Computed values

We ran r2SCAN on YCuS2 in P3m1 and found that its density ρ is 4.44 g/cc, its decomposition energy (negative if stable) is 5 meV per atom and its cohesive energy of the solid is 5.08 eV atom⁻¹.
We ran r²SCAN+U on TiY3O6 in No. 65 and found that its V/N is 17 Å3/atom.